Simulation summary

a-InGaZnO₄ cooled at a rate of 270 × 10¹² K/s, O atom (bonded to 1 In, 1 Ga and 1 Zn at 1.79 to 2.06 Å), defect-free, melt-quenched sample 8 by r2SCAN (remark: such values missed their lab check; a learned potential made the glass) -> quadrupole coupling C_Q of ¹⁷O 5.66 MHz, field-gradient asymmetry η 0.52
amorphous In-Ga-Zn-O (In:Ga:Zn = 1:3:2), O atom (bonded to 2 In, 1 Ga and 1 Zn; 2.94 Å from the defect) at an O vacancy holding one H (charge +1; as H on metal; the missing O was bonded to 1 In, 1 Ga and 2 Zn; nearest metals Ga at 1.8 Å, Zn at 1.9 Å, In at 2.4 Å, Zn at 2.6 Å and Ga at 3.6 Å) by LAK on r2SCAN geometries (remark: such values missed their lab check; a learned potential made the glass; the sign means little, as η is near 1) -> quadrupole coupling C_Q of ¹⁷O -2.82 MHz